1. tetragonal BaPdGa6 [P4/mmm], neutral palladium-on-gallium antisite (next to 3 Ga and 2 Pd), 32-atom cell: DFT (r2SCAN) mean outward shift of the defect site's first shell of neighbours -0.001 Å, largest shift of a host atom 0.126 Å
2. tetragonal Y2Pd2Ga [P4/mbm], neutral palladium-site vacancy, 30-atom cell: DFT (r2SCAN) mean outward shift of the defect site's first shell of neighbours -0.014 Å, largest shift of a host atom 0.159 Å
3. Ga6NP5 [P3m1], neutral Ga vacancy (site 2 of 6), 48-atom cell: DFT (r2SCAN) mean outward shift of the defect site's first shell of neighbours -0.143 Å, largest shift of a host atom 0.159 Å
4. trigonal Ga4NP3 [P3m1], neutral phosphorus-on-nitrogen antisite, 32-atom cell: DFT (r2SCAN) mean outward shift of the defect site's first shell of neighbours 0.236 Å, largest shift of a host atom 0.289 Å